First-principles data

harmonic transition-state theory on optB88-vdW//rev-vdW-DF2 run on reaction SiH4* → SiH3* + H* on Si-terminated tetragonal WSi2(112) precovered with 4.0 N(CH3)2 per nm², slab area 1.24 × 10⁻¹⁴ cm² per cell (remark: the same calculation in rev-vdW-DF2 missed its lab check on clean surfaces' barriers) finished: log10 k_fwd (s⁻¹) at 200 °C = 2.4, log10 k_fwd (s⁻¹) at 300 °C = 3.9, log10 k_fwd (s⁻¹) at 400 °C = 4.9, log₁₀(k_−1/s⁻¹), reverse step, per site with θ = 1 for each reacting adsorbate, T = 300 °C = 0.3, log10 γ (reaction probability per gas-phase collision with the surface, no blocking by the layer, 300 °C) = -7.3
HSE06 run on α-aluminum oxide (R-3c), substitutional Cl on the O site paired with the O self-interstitial, charge 0, spin 1/2, about C1 symmetry, nucleus: O with 3 Al at 1.84 to 1.95 Å and 1 O at 1.86 Å, part of the defect and with the most spin (remark: this charge is never the stable one) finished: isotropic ¹⁷O hyperfine constant A_iso = -64.6 MHz, anisotropic ¹⁷O hyperfine coupling constant b (A∥ = a + 2b) = -85.5 MHz, ¹⁷O quadrupole coupling constant = -6.05 MHz, quadrupole asymmetry parameter = 0.51, ∫(ρ↑ − ρ↓) dV over the atom's Voronoi cell = 0.482 electrons, spin-up minus spin-down s occupation in the atom's PAW sphere = 0.011 electrons